Computed values

orthorhombic IrPtSi3(010) surface (Pnma); r2SCAN meta-GGA; specific surface energy 1.55 J/m2
Li2Ce4N4S3 (R-3m); r2SCAN+rVV10; net spin moment 0.00 Bohr magnetons per atom
tetragonal NOPa (P4/nmm); r2SCAN meta-GGA; formation enthalpy -3.02 eV atom⁻¹
hexagonal CeRhSb (P63/mmc); HSE06 hybrid DFT; computed bandgap energy 0.00 eV
tetragonal EuIr2Sb2 (P4/nmm); r2SCAN meta-GGA; net spin moment 0.00 Bohr magnetons per atom
Ca26AuS27 (I4/mmm); r2SCAN meta-GGA; average volume per atom 23.0 Å³/atom
antiperovskite Ca3OPb; DFT (PBEsol); crystal density 5.16 g/cc; DOS at EF 0.01 per eV per atom
trigonal Hf2Pb2S (P-3m1); r2SCAN meta-GGA; average volume per atom 24.5 Å³/atom
rhombohedral FeH7La (R3m); r2SCAN meta-GGA; crystal density 4.83 g/cc; cohesive energy 3.11 eV atom⁻¹
triclinic Er4ReHO3(C2O4)2(HPO3)3·8H2O (P1); r2SCAN meta-GGA (remark: 4f moments left out); net spin moment 0.00 Bohr magnetons per atom
hexagonal BaMgO4Si (P63); r2SCAN meta-GGA; average volume per atom 15.1 Å³/atom
CsCl-type LiPd; r2SCAN meta-GGA; computed bandgap energy 0.00 eV
BaThPt2 (Pmmn), (001) surface; r2SCAN+rVV10; specific surface energy 0.38 J/m2
rhombohedral AuBi8Pt3 (R-3); r2SCAN+rVV10; crystal density 13.03 g/cc; energy relative to the most stable decomposition products 6 meV/atom; cohesive energy 3.75 eV atom⁻¹; DOS at EF 0.34 per eV per atom
cubic Cd4S3Te (P-43m); a learned potential, on slabs that it relaxed and DFT didn't; area-weighted surface energy of the Wulff shape (MLIP-relaxed slabs, no DFT relaxation) 0.48 J/m2; fractional contribution of the dominant facet family to the Wulff surface area, using MLFF-relaxed rather than DFT-relaxed slabs 96 %; flatness of the equilibrium crystal shape from slabs relaxed with a machine-learning potential rather than DFT 1; elongation of the Wulff construction from slabs optimized with a machine learning interatomic potential but not with DFT 1; sphericity of the equilibrium crystal shape from slabs relaxed with a machine-learning potential rather than DFT 0.92
triclinic Ag2GeNi3 (P-1), non-spin-polarized; r2SCAN+rVV10; formation enthalpy -0.06 eV atom⁻¹
orthorhombic AcCaGe3(010) surface (Cmcm); r2SCAN meta-GGA; specific surface energy 0.53 J/m2
H|Si1Ge1|Cl with 20×10¹² electrons per cm²; LDA (charged gate); Stark-induced change in the band gap -38 meV; capacitance-equivalent oxide thickness 1.61 nm
trigonal Al2Au6C3V6 (P-3m1); r2SCAN meta-GGA; crystal density 11.27 g/cc; energy relative to the most stable decomposition products 38 meV/atom; cohesive energy 5.01 eV atom⁻¹; DOS at EF 0.51 per eV per atom
orthorhombic CuI3Li2 (Imm2); r2SCAN+rVV10; crystal density 4.22 g/cc; energy relative to the most stable decomposition products 25 meV/atom; cohesive energy 2.91 eV atom⁻¹
BeIn2S4 (P21/m); HSE06 hybrid DFT; computed lowest direct bandgap 2.78 eV
monoclinic GaO3Rb3 (C2/m); HSE06 hybrid DFT; computed bandgap energy 4.09 eV
hexagonal LaY(10-10) surface (P-6m2); DFT (PBE); specific surface energy 0.82 J/m2
rhombohedral BaSe2Tl2Xe (R-3m); r2SCAN+rVV10; net spin moment 0.00 Bohr magnetons per atom